DFT results

Lu2Ge2O7 (C2/m) / r2SCAN meta-GGA / computed band-gap energy 4.50 eV
Pt3Zr (P63/mmc) / r2SCAN meta-GGA / heat of formation -1.10 eV per atom
BaLiSb (P4/nmm) / HSE06 hybrid DFT / computed minimum direct energy gap 0.78 eV / computed electronic band gap Eg with SOC included 0.51 eV
Cu3Co3Te2O12 (I213), (111) surface / r²SCAN+U (remark: may be polar) / surface energy per unit area 1.08 J/m^2
GaN4Ti8 (I4/m), (110) slab / r2SCAN meta-GGA / electron work function 3.68 eV
Pd5AlGe (P4/mmm), (100) surface / r2SCAN meta-GGA (remark: on (100), with the saddle 0.32 eV below the gas) / dissociative adsorption barrier of gas-phase H2S (r2SCAN) 0.00 eV
Se3TeZn4 (R3m), point defect H_i / r²SCAN+rVV10 / binding energy Eb of one inserted H atom -2.05 eV / relaxation volume of one H interstitial 13.2 Å3 / change in the cell's net magnetic moment due to a single hydrogen interstitial 1 μ_B
CoNi7Si8 (P-1), (100) slab, spin polarisation off / DFT (PBEsol) / electron work function 4.68 eV